First-principles data

Compound; Functional; Remark; Result
Fm-3m CsF(100) on Cmce Ba2PdF6(100); r²SCAN+rVV10; -; "separation work 0.562 J/m^2; shortest interatomic distance across the interface 2.72 Å; interface dipole -1.99 eV"
monoclinic Y2GeO5(20-1)/cubic ZnS(110); r²SCAN+rVV10; -; "separation work 0.689 J/m^2; shortest interatomic distance across the interface 1.88 Å; interface dipole -0.761 eV"
R-3m KNdS2(10-14) on Imma Zn2SnO4(001) [spinel (100)]; r²SCAN+rVV10; -; "separation work 1.30 J/m^2; shortest interatomic distance across the interface 2.20 Å; interface dipole 0.0250 eV"
cubic SrF2(110)/tetragonal BaSrTi2O6(100) [perovskite (110)]; r²SCAN+rVV10; -; "separation work 0.760 J/m^2; shortest interatomic distance across the interface 2.42 Å; interface dipole -1.42 eV"
cubic MgS(100)/cubic CuCl(110); r²SCAN+rVV10; -; "separation work 0.568 J/m^2; shortest interatomic distance across the interface 2.22 Å; interface dipole -0.787 eV"
cubic BaO(100)/cubic BN(100); r²SCAN+rVV10; -; "separation work 2.36 J/m^2; shortest interatomic distance across the interface 1.39 Å; interface dipole -3.31 eV"
cubic YH2(110)/cubic BeSe(110); r²SCAN+rVV10; this method failed a lab check: work of separation; separation work 1.25 J/m^2
face-centered cubic Au(111)/hexagonal MoS2(0001); r²SCAN+rVV10; this method failed a lab check: work of separation; separation work 0.611 J/m^2
trigonal Ti3O(10-10)/rhombohedral MgPdF6(01-12); r²SCAN+rVV10; this method failed a lab check: work of separation; separation work 8.49 J/m^2
Fm-3m NaF(100) on R-3m RbPrSe2(0001), fit 3; r²SCAN+rVV10; -; "separation work 0.158 J/m^2; shortest interatomic distance across the interface 2.82 Å; interface dipole 0.296 eV"
cubic ZrN(100)/hexagonal Re(0001); r²SCAN+rVV10; -; "separation work 3.01 J/m^2; shortest interatomic distance across the interface 2.17 Å; contact potential across the interface -2.88 eV"
cubic KMgF3(110)/cubic BaF2(111); r²SCAN+rVV10; -; "separation work 1.06 J/m^2; shortest interatomic distance across the interface 1.94 Å; interface dipole 1.28 eV"
hexagonal NbAu2(10-11)/antifluorite K2Te(110); r²SCAN+rVV10; this method failed a lab check: work of separation; separation work 0.836 J/m^2
cubic LiCl(100)/cubic LiI(110); r²SCAN+rVV10; -; "separation work 0.225 J/m^2; shortest interatomic distance across the interface 2.50 Å; interface dipole -0.868 eV"
cubic SrTe(100)/tetragonal Sr3SiO5(101); r²SCAN+rVV10; -; "separation work 0.981 J/m^2; shortest interatomic distance across the interface 2.28 Å; interface dipole 0.829 eV"
InSe(0001) (P6_3/mmc)/trigonal La2O3(0001), fit 3; r²SCAN+rVV10; -; "separation work 0.297 J/m^2; shortest interatomic distance across the interface 3.14 Å; interface dipole 0.0360 eV"